Simulation summary

Task: estimate the HISS result for monoclinic Ge2ZrF8 (C2/m) (remark: doubtful).
Answer: m_e* 1.40 m_e